DFT results

Tl$_7$InS$_4$ (P3m1)
functional: DFT (PBEsol)
remark: doubtful: it relaxed to a cell whose proportions differ from the given one's by over 8%
aggregate shear-wave velocity V$_S$: 1.011 km/s
Θ$_D$ (elastic): 110.7 K